Relaxed structures from a DFT study of Sn on Si's site at the Frank partial of vacancy type in Si (Fd-3m)

They can include metastable forms and reference structures, such as a clean host or a free molecule. Learned potentials proposed many of the starting structures, and made any amorphous part.

The defect in the dipole's cell (Si615Sn, charge +2), relaxed in r2SCAN:
616
Lattice="21.269 -20.057 -2.2998 19.0102 20.057 1.6686 0 0 15.3992" pbc="T T T"
Si 31.861 -7.055 -0.553
Si 34.043 -6.062 -0.579
Si 34.058 -3.672 -0.597
Si 29.578 -3.192 -0.587
Si 36.288 -2.793 -0.613
Si 23 -13.386 -0.358
Si 23.028 -11.036 -0.362
Si 29.715 -10.596 -0.445
Si 25.256 -10.165 -0.392
Si 25.284 -7.809 -0.392
Si 20.737 -7.301 -0.356
Si 27.473 -6.81 -0.432
Si 20.726 -4.994 -0.352
Si 27.495 -4.44 -0.411
Si 22.928 -4.216 -0.361
Si 18.587 -1.137 -0.364
Si 18.445 -17.277 -0.332
Si 20.717 -16.524 -0.342
Si 20.745 -14.174 -0.336
Si 16.188 -13.324 -0.298
Si 16.2 -10.961 -0.291
Si 18.483 -10.344 -0.326
Si 18.496 -8.025 -0.334
Si 14.019 -6.883 -0.291
Si 14.032 -4.549 -0.33
Si 16.338 -4.174 -0.344
Si 22.752 -1.937 -0.295
Si 11.761 -9.713 -0.19
Si 11.727 -7.324 -0.159
Si 24.861 -1.106 -0.221
Si 7.357 -6.05 -0.081
Si 24.84 1.162 -0.127
Si 7.389 -3.634 -0.04
Si 9.659 -2.887 -0.044
Si 2.825 -0.381 0.045
Si 27.121 1.402 0.048
Si 7.312 0.443 0.129
Si 9.549 -0.349 0.243
Si 30.718 0.35 1.104
Si 32.964 -0.438 1.205
Si 30.738 -3.909 1.338
Si 32.914 -2.876 1.315
Si 13.168 -1.369 1.277
Si 39.719 -0.381 1.316
Si 37.475 0.396 1.298
Si 30.724 -6.335 1.38
Si 15.447 -1.14 1.436
Si 30.616 2.912 1.372
Si 32.89 3.653 1.372
Si 32.922 6.075 1.412
Si 26.372 -13.256 1.539
Si 26.398 -10.881 1.528
Si 28.578 -9.883 1.487
Si 28.614 -7.494 1.483
Si 24.122 -7.14 1.54
Si 26.305 -3.86 1.534
Si 15.426 1.127 1.532
Si 28.549 7.375 1.501
Si 28.517 9.757 1.527
Si 21.866 -17.287 1.581
Si 24.124 -16.488 1.572
Si 17.321 -14.127 1.619
Si 24.144 -14.126 1.564
Si 19.598 -13.426 1.593
Si 19.624 -11.087 1.594
Si 21.878 -10.319 1.567
Si 15.11 -10.099 1.642
Si 21.896 -7.987 1.565
Si 15.104 -7.754 1.628
Si 17.396 -7.247 1.593
Si 17.414 -4.948 1.581
Si 24.117 -4.813 1.556
Si 19.634 -4.23 1.576
Si 12.963 -3.659 1.593
Si 19.602 -1.924 1.567
Si 21.746 -1.148 1.626
Si 17.533 1.952 1.605
Si 26.261 6.913 1.621
Si 24.08 10.984 1.619
Si 24.092 13.345 1.628
Si 12.834 -10.648 1.716
Si 26.071 -1.569 1.705
Si 21.697 1.153 1.677
Si 17.357 4.231 1.68
Si 23.94 4.196 1.665
Si 12.774 4.419 1.74
Si 26.244 4.579 1.658
Si 19.557 5.011 1.67
Si 19.546 7.317 1.678
Si 14.993 7.807 1.716
Si 21.784 8.046 1.658
Si 15.026 10.166 1.719
Si 21.798 10.363 1.653
Si 17.252 11.044 1.689
Si 17.282 13.396 1.687
Si 19.536 14.189 1.666
Si 19.565 16.538 1.674
Si 21.837 17.293 1.665
Si 8.41 -6.991 1.829
Si 10.657 -6.37 1.79
Si 10.658 -3.95 1.839
Si 23.84 1.924 1.778
Si 12.805 6.798 1.756
Si 10.566 10.596 1.769
Si 3.976 -3.55 1.914
Si 6.246 -2.8 1.902
Si 3.997 2.802 1.947
Si 10.692 3.147 1.933
Si 6.232 3.663 1.936
Si 6.242 6.056 1.912
Si 8.419 7.056 1.878
Si 6.199 -0.388 2.03
Si 27.683 0.14 2.027
Si 3.961 0.41 1.982
Si 10.564 0.683 2.222
Si 29.712 -0.674 2.972
Si 12.602 -0.118 3.146
Si 34.05 -3.657 3.244
Si 29.587 -3.145 3.246
Si 36.283 -2.791 3.234
Si 36.321 -0.398 3.2
Si 34.079 0.4 3.154
Si 31.866 -7.062 3.302
Si 34.04 -6.053 3.267
Si 34.032 2.816 3.279
Si 36.303 3.566 3.267
Si 29.619 3.974 3.341
Si 29.716 -10.598 3.406
Si 27.477 -6.796 3.417
Si 27.505 -4.417 3.434
Si 16.443 -1.904 3.38
Si 29.622 6.397 3.39
Si 31.869 7.018 3.354
Si 18.441 -17.279 3.517
Si 20.715 -16.525 3.508
Si 20.743 -14.175 3.513
Si 22.999 -13.385 3.492
Si 23.029 -11.034 3.487
Si 18.482 -10.345 3.524
Si 25.257 -10.161 3.457
Si 18.495 -8.026 3.515
Si 25.288 -7.802 3.458
Si 20.735 -7.302 3.494
Si 20.724 -4.996 3.498
Si 14.031 -4.551 3.52
Si 16.337 -4.175 3.505
Si 22.924 -4.218 3.489
Si 18.586 -1.138 3.481
Si 18.538 1.164 3.532
Si 14.22 1.583 3.453
Si 25.174 7.78 3.549
Si 25.169 10.124 3.537
Si 27.443 10.679 3.468
Si 16.187 -13.325 3.552
Si 16.199 -10.963 3.559
Si 14.017 -6.886 3.558
Si 22.749 -1.939 3.553
Si 24.857 -1.111 3.624
Si 20.68 1.941 3.591
Si 27.314 3.681 3.582
Si 13.976 3.87 3.641
Si 20.648 4.246 3.592
Si 16.163 4.823 3.615
Si 22.864 4.97 3.588
Si 16.161 7.15 3.633
Si 22.884 7.267 3.58
Si 18.386 7.999 3.607
Si 18.404 10.331 3.609
Si 20.656 11.103 3.583
Si 13.913 13.255 3.643
Si 20.682 13.441 3.586
Si 16.138 14.134 3.616
Si 22.958 14.144 3.561
Si 16.161 16.497 3.611
Si 18.417 17.3 3.603
Si 11.76 -9.718 3.658
Si 11.725 -7.329 3.689
Si 24.829 1.156 3.724
Si 11.667 7.49 3.693
Si 11.705 9.881 3.689
Si 13.885 10.88 3.65
Si 7.356 -6.048 3.768
Si 7.389 -3.632 3.809
Si 9.659 -2.887 3.805
Si 9.561 6.324 3.802
Si 2.828 -0.381 3.898
Si 0.58 0.394 3.878
Si 27.106 1.39 3.894
Si 7.367 2.877 3.864
Si 9.548 3.894 3.851
Si 7.313 0.443 3.979
Si 9.55 -0.349 4.093
Si 30.735 0.364 4.929
Si 13.171 -1.369 5.126
Si 32.97 -0.433 5.057
Si 37.454 0.394 5.137
Si 30.722 -6.326 5.223
Si 30.735 -3.893 5.175
Si 32.914 -2.87 5.165
Si 39.706 -0.38 5.16
Si 30.62 2.908 5.223
Si 32.89 3.652 5.221
Si 28.577 -9.88 5.335
Si 28.614 -7.489 5.33
Si 15.449 -1.14 5.286
Si 32.922 6.072 5.262
Si 28.552 7.353 5.339
Si 21.866 -17.287 5.429
Si 24.124 -16.488 5.421
Si 24.144 -14.126 5.413
Si 19.597 -13.426 5.443
Si 26.372 -13.255 5.388
Si 19.624 -11.087 5.443
Si 26.398 -10.88 5.377
Si 21.878 -10.319 5.416
Si 21.895 -7.987 5.414
Si 17.394 -7.248 5.443
Si 24.121 -7.141 5.389
Si 17.412 -4.949 5.431
Si 24.117 -4.814 5.404
Si 19.631 -4.231 5.425
Si 26.305 -3.861 5.38
Si 12.963 -3.659 5.442
Si 19.595 -1.925 5.414
Si 15.428 1.127 5.382
Si 28.519 9.743 5.371
Si 17.32 -14.127 5.468
Si 15.109 -10.1 5.491
Si 15.103 -7.755 5.477
Si 21.737 -1.148 5.47
Si 21.685 1.153 5.526
Si 17.536 1.951 5.456
Si 17.357 4.23 5.53
Si 23.941 4.194 5.512
Si 26.246 4.575 5.504
Si 19.556 5.01 5.521
Si 26.261 6.909 5.468
Si 19.546 7.316 5.528
Si 21.784 8.045 5.508
Si 21.798 10.363 5.503
Si 17.252 11.043 5.539
Si 24.079 10.984 5.469
Si 24.092 13.345 5.478
Si 17.283 13.395 5.537
Si 19.537 14.188 5.516
Si 19.565 16.538 5.524
Si 21.838 17.293 5.515
Si 12.833 -10.649 5.565
Si 10.657 -6.37 5.639
Si 26.059 -1.573 5.554
Si 23.825 1.924 5.623
Si 12.774 4.418 5.589
Si 12.805 6.797 5.606
Si 14.993 7.806 5.566
Si 15.027 10.165 5.569
Si 10.568 10.591 5.622
Si 8.41 -6.991 5.675
Si 10.658 -3.95 5.688
Si 8.42 7.055 5.729
Si 3.977 -3.55 5.764
Si 6.247 -2.8 5.752
Si 3.965 0.41 5.832
Si 3.998 2.801 5.796
Si 10.692 3.146 5.782
Si 6.232 3.662 5.786
Si 6.242 6.056 5.762
Si 6.202 -0.388 5.88
Si 27.673 0.132 5.868
Si 10.564 0.683 6.072
Si 29.714 -0.672 6.78
Si 12.603 -0.119 6.996
Si 34.079 0.399 7.011
Si 31.867 -7.064 7.142
Si 34.04 -6.053 7.115
Si 34.05 -3.657 7.093
Si 29.589 -3.143 7.089
Si 36.283 -2.791 7.084
Si 36.32 -0.398 7.052
Si 34.031 2.815 7.131
Si 36.302 3.565 7.117
Si 16.444 -1.903 7.231
Si 29.619 3.972 7.191
Si 29.621 6.396 7.239
Si 31.868 7.017 7.203
Si 23 -13.385 7.341
Si 23.03 -11.033 7.336
Si 29.716 -10.598 7.253
Si 25.258 -10.16 7.306
Si 25.288 -7.801 7.306
Si 20.734 -7.303 7.343
Si 27.478 -6.794 7.266
Si 20.722 -4.997 7.346
Si 27.505 -4.415 7.28
Si 22.921 -4.219 7.336
Si 18.589 -1.137 7.333
Si 14.221 1.582 7.303
Si 27.443 10.679 7.309
Si 18.444 -17.277 7.366
Si 20.717 -16.523 7.357
Si 20.745 -14.174 7.362
Si 16.187 -13.325 7.401
Si 16.199 -10.962 7.408
Si 18.482 -10.345 7.373
Si 18.494 -8.027 7.365
Si 14.018 -6.884 7.407
Si 14.031 -4.55 7.369
Si 16.338 -4.174 7.355
Si 22.731 -1.941 7.399
Si 18.539 1.164 7.386
Si 20.682 1.94 7.446
Si 27.314 3.681 7.43
Si 20.649 4.246 7.442
Si 22.867 4.967 7.438
Si 22.885 7.265 7.429
Si 25.174 7.777 7.398
Si 25.17 10.122 7.386
Si 20.656 11.103 7.433
Si 20.683 13.44 7.436
Si 22.959 14.144 7.411
Si 11.76 -9.714 7.507
Si 11.726 -7.326 7.539
Si 24.834 -1.111 7.463
Si 13.976 3.87 7.491
Si 16.164 4.821 7.465
Si 16.161 7.148 7.483
Si 11.669 7.486 7.543
Si 18.386 7.999 7.457
Si 11.708 9.875 7.539
Si 18.404 10.33 7.459
Si 13.884 10.883 7.498
Si 13.912 13.26 7.489
Si 16.137 14.136 7.464
Si 16.158 16.499 7.459
Si 18.415 17.3 7.451
Si 7.357 -6.051 7.617
Si 24.814 1.155 7.566
Si 7.389 -3.634 7.659
Si 9.659 -2.888 7.655
Si 2.827 -0.381 7.744
Si 0.579 0.394 7.72
Si 27.088 1.392 7.724
Si 7.367 2.877 7.714
Si 9.548 3.893 7.701
Si 9.562 6.322 7.652
Si 7.314 0.443 7.829
Si 9.55 -0.35 7.943
Si 30.72 0.353 8.748
Si 32.962 -0.438 8.911
Si 30.739 -3.912 9.011
Si 32.913 -2.877 9.016
Si 13.171 -1.369 8.977
Si 39.716 -0.381 9.005
Si 37.471 0.396 8.979
Si 30.726 -6.338 9.065
Si 15.449 -1.14 9.136
Si 30.617 2.909 9.075
Si 32.889 3.651 9.072
Si 32.921 6.073 9.112
Si 26.371 -13.256 9.238
Si 26.398 -10.881 9.226
Si 28.578 -9.882 9.183
Si 28.615 -7.494 9.177
Si 24.12 -7.142 9.237
Si 26.299 -3.862 9.225
Si 15.427 1.127 9.233
Si 28.548 7.372 9.178
Si 28.516 9.756 9.215
Si 21.866 -17.287 9.279
Si 24.123 -16.489 9.271
Si 17.322 -14.124 9.318
Si 24.144 -14.126 9.263
Si 19.6 -13.425 9.292
Si 19.625 -11.086 9.292
Si 21.879 -10.319 9.265
Si 15.113 -10.094 9.34
Si 21.894 -7.988 9.263
Si 15.105 -7.75 9.327
Si 17.397 -7.245 9.293
Si 17.414 -4.946 9.281
Si 24.114 -4.815 9.251
Si 19.634 -4.23 9.275
Si 12.963 -3.659 9.293
Si 19.598 -1.924 9.268
Si 21.742 -1.148 9.327
Si 17.535 1.951 9.307
Si 26.262 6.909 9.317
Si 24.08 10.984 9.318
Si 24.093 13.345 9.328
Si 12.836 -10.641 9.414
Si 26.023 -1.577 9.395
Si 21.695 1.153 9.38
Si 17.358 4.23 9.38
Si 23.943 4.192 9.363
Si 12.774 4.418 9.44
Si 26.248 4.572 9.355
Si 19.557 5.01 9.37
Si 19.547 7.316 9.378
Si 14.993 7.806 9.415
Si 21.785 8.045 9.357
Si 15.027 10.165 9.417
Si 21.799 10.362 9.352
Si 17.252 11.044 9.388
Si 17.282 13.395 9.386
Si 19.537 14.188 9.365
Si 19.565 16.538 9.372
Si 21.838 17.293 9.364
Si 8.41 -6.992 9.526
Si 10.657 -6.37 9.489
Si 10.658 -3.95 9.538
Si 23.839 1.921 9.482
Si 12.805 6.797 9.457
Si 10.569 10.589 9.467
Si 3.976 -3.55 9.614
Si 6.247 -2.801 9.601
Si 3.997 2.801 9.646
Si 10.692 3.146 9.633
Si 6.232 3.662 9.636
Si 6.242 6.055 9.611
Si 8.42 7.055 9.577
Si 6.2 -0.388 9.729
Si 27.622 0.132 9.69
Si 3.961 0.409 9.681
Si 10.564 0.682 9.923
Si 29.632 -0.755 10.513
Si 12.602 -0.12 10.846
Si 34.105 0.4 10.848
Si 34.057 -3.669 10.937
Si 29.574 -3.185 10.918
Si 36.287 -2.791 10.931
Si 36.341 -0.397 10.889
Si 31.863 -7.058 10.996
Si 34.042 -6.061 10.962
Si 34.031 2.82 10.984
Si 36.304 3.567 10.968
Si 29.608 4.031 11.019
Si 29.715 -10.597 11.104
Si 27.473 -6.807 11.113
Si 27.493 -4.433 11.125
Si 16.444 -1.903 11.082
Si 29.613 6.434 11.077
Si 31.87 7.028 11.051
Si 18.444 -17.278 11.216
Si 20.717 -16.524 11.207
Si 20.744 -14.175 11.213
Si 23 -13.386 11.191
Si 23.028 -11.035 11.186
Si 18.489 -10.337 11.223
Si 25.256 -10.164 11.156
Si 18.499 -8.02 11.215
Si 25.284 -7.807 11.155
Si 20.739 -7.299 11.193
Si 20.726 -4.993 11.197
Si 14.032 -4.549 11.22
Si 16.339 -4.174 11.205
Si 22.927 -4.217 11.188
Si 18.588 -1.138 11.185
Si 18.539 1.164 11.236
Si 14.22 1.582 11.153
Si 25.175 7.779 11.246
Si 25.17 10.123 11.236
Si 27.444 10.678 11.162
Si 16.202 -13.306 11.251
Si 16.208 -10.948 11.258
Si 14.019 -6.884 11.257
Si 22.739 -1.939 11.258
Si 24.845 -1.11 11.33
Si 20.682 1.94 11.296
Si 27.316 3.676 11.281
Si 13.976 3.87 11.341
Si 20.649 4.246 11.292
Si 16.164 4.822 11.315
Si 22.867 4.968 11.286
Si 16.161 7.149 11.333
Si 22.886 7.266 11.279
Si 18.386 7.999 11.307
Si 18.404 10.331 11.309
Si 13.884 10.881 11.346
Si 20.656 11.103 11.282
Si 13.913 13.256 11.335
Si 20.682 13.441 11.286
Si 16.138 14.135 11.314
Si 22.959 14.144 11.261
Si 16.16 16.498 11.307
Si 18.417 17.3 11.3
Si 11.761 -9.714 11.358
Si 11.726 -7.325 11.389
Si 24.841 1.158 11.428
Si 11.668 7.489 11.393
Si 11.706 9.88 11.389
Si 7.357 -6.05 11.468
Si 7.389 -3.634 11.509
Si 9.659 -2.887 11.505
Si 9.561 6.324 11.502
Si 2.825 -0.381 11.595
Si 0.576 0.394 11.573
Si 27.124 1.377 11.592
Si 7.366 2.877 11.564
Si 9.548 3.893 11.551
Si 7.312 0.443 11.678
Si 9.549 -0.349 11.792
Sn 30.711 0.426 12.602
Si 13.17 -1.369 12.827
Si 33.117 -0.495 12.778
Si 37.46 0.394 12.838
Si 30.72 -6.319 12.92
Si 30.728 -3.882 12.871
Si 32.937 -2.903 12.869
Si 39.709 -0.38 12.859
Si 30.615 3.106 12.942
Si 32.913 3.698 12.926
Si 28.578 -9.88 13.034
Si 28.614 -7.49 13.029
Si 15.448 -1.14 12.987
Si 32.94 6.106 12.963
Si 28.55 7.368 13.04
Si 21.866 -17.287 13.13
Si 24.124 -16.488 13.121
Si 24.144 -14.126 13.113
Si 19.601 -13.424 13.143
Si 26.372 -13.256 13.088
Si 19.625 -11.085 13.143
Si 26.398 -10.88 13.076
Si 21.879 -10.319 13.116
Si 21.896 -7.987 13.114
Si 17.398 -7.244 13.143
Si 24.122 -7.143 13.089
Si 17.415 -4.945 13.131
Si 24.118 -4.817 13.104
Si 19.635 -4.229 13.126
Si 26.309 -3.871 13.082
Si 12.963 -3.659 13.143
Si 19.598 -1.923 13.119
Si 15.427 1.126 13.083
Si 28.518 9.753 13.071
Si 17.324 -14.123 13.168
Si 15.114 -10.093 13.192
Si 15.107 -7.749 13.178
Si 21.742 -1.147 13.18
Si 21.697 1.154 13.229
Si 17.535 1.951 13.157
Si 17.358 4.231 13.23
Si 23.942 4.196 13.213
Si 26.246 4.577 13.2
Si 19.557 5.01 13.22
Si 26.261 6.912 13.167
Si 19.547 7.316 13.228
Si 21.785 8.045 13.207
Si 21.799 10.363 13.202
Si 17.252 11.044 13.238
Si 24.08 10.984 13.168
Si 24.093 13.345 13.178
Si 17.282 13.396 13.236
Si 19.536 14.189 13.215
Si 19.565 16.538 13.223
Si 21.838 17.293 13.214
Si 12.838 -10.638 13.267
Si 10.657 -6.37 13.339
Si 26.055 -1.585 13.252
Si 23.84 1.925 13.329
Si 12.774 4.419 13.29
Si 12.805 6.798 13.306
Si 14.993 7.807 13.265
Si 15.026 10.166 13.267
Si 10.566 10.594 13.32
Si 8.41 -6.992 13.377
Si 10.658 -3.95 13.388
Si 8.42 7.056 13.427
Si 3.976 -3.55 13.464
Si 6.246 -2.801 13.451
Si 3.961 0.41 13.531
Si 3.997 2.802 13.496
Si 10.692 3.147 13.482
Si 6.232 3.663 13.486
Si 6.242 6.056 13.461
Si 6.2 -0.388 13.579
Si 27.67 0.112 13.594
Si 10.563 0.683 13.772
Si 29.628 -0.764 14.639
Si 12.601 -0.119 14.695
Si 34.119 0.402 14.729
Si 36.348 -0.399 14.768
Si 34.036 2.822 14.829
Si 36.307 3.569 14.817
Si 16.443 -1.903 14.932
Si 29.607 4.038 14.924
Si 31.873 7.032 14.906
Si 14.218 1.583 15.002
Si 29.618 6.44 14.955
Si 27.444 10.678 15.015
Si 18.54 1.164 15.085
Si 20.684 1.941 15.144
Si 27.308 3.695 15.132
Si 20.649 4.246 15.142
Si 22.867 4.969 15.138
Si 22.885 7.267 15.13
Si 25.175 7.779 15.098
Si 25.17 10.123 15.086
Si 20.656 11.103 15.132
Si 20.682 13.441 15.136
Si 22.959 14.144 15.111
Si 13.976 3.87 15.191
Si 16.163 4.823 15.164
Si 16.161 7.15 15.182
Si 11.667 7.49 15.242
Si 18.386 8 15.157
Si 11.705 9.881 15.239
Si 18.403 10.331 15.158
Si 13.884 10.882 15.198
Si 13.912 13.258 15.188
Si 16.137 14.135 15.164
Si 16.159 16.499 15.158
Si 18.416 17.3 15.151
Si 0.576 0.394 15.423
Si 7.366 2.877 15.414
Si 9.547 3.894 15.401
Si 9.561 6.324 15.352
